Calculated properties

Formula	Space group	Case	Method	Result
Ba4BiSbO8	Cmmm	121Sb Mössbauer spectrum	r2SCAN	isomer shift against InSb (Sb) 7.33 mm/s; quadrupole coupling (Sb) -0.26 mm/s; field gradient Vzz (Sb) 0.59 ×10²¹ V/m²; field gradient's asymmetry (Sb) 0.90
cubic copper silver antimonide CuAgSb	F-43m	Sb-121 Mossbauer data	r2SCAN	isomer shift against InSb (Sb) -0.38 mm/s; quadrupole coupling (Sb) 0.00 mm/s
monoclinic C11H11Br2N2Sb	P2_1/m	Sb-121 Mossbauer data	r²SCAN+rVV10	isomer shift against InSb (Sb) -5.22 mm/s; quadrupole coupling (Sb) 30.30 mm/s; field gradient Vzz (Sb) -69.1 ×10²¹ V/m²; field gradient's asymmetry (Sb) 0.03
rhombohedral gold bismuth antimonide Au2BiSb3	R-3	Sb-121 Mossbauer data	r²SCAN+rVV10	isomer shift against InSb (Sb) -2.12 mm/s; quadrupole coupling (Sb) 0.90 mm/s; field gradient Vzz (Sb) -2.05 ×10²¹ V/m²; field gradient's asymmetry (Sb) 0.72